Simulation summary

| compound | space group | theory | average volume per atom [A^3/atom] |
|---|---|---|---|
| KSnFBr2 | P2_1/m, no. 11 | rVV10 | 27.5 |
| IrRh4 | R-3m, no. 166 | PET-OMAD-S (machine-learned potential) | 13.6 |
| Au2Sb | P6_3/mmc, no. 194 | DFT-PBEsol | 21.3 |
| Ba8AuIn2 | C2/m, no. 12 | PET-MAD-S 1.6 (machine-learned potential) | 43.8 |
| Co5GeSi4 | P4/m, no. 83 | DFT-PBEsol | 10.8 |
| Sn2SeTe | Pmm2, no. 25 | DFT (r2SCAN) | 30.6 |
| TiPdSi | P-62m, no. 189 | PET-MAD-S 1.6 (machine-learned potential) | 14.7 |
| NbMn2S6 | C2/m, no. 12 | r2SCAN+D3(BJ) | 18.5 |
| LaRu2AlInB | P4mm, no. 99 | PET-MAD-S 1.6 (machine-learned potential) | 17.5 |
| Mg4ZnS3Se2 | Cm, no. 8 | DFT (r2SCAN) | 23.4 |
| Ru3CuNiAl5 | Pm, no. 6 | DFT (r2SCAN) | 12.9 |
| Ag2InGaTe4 | I-42m, no. 121 | DFT-PBEsol | 31.4 |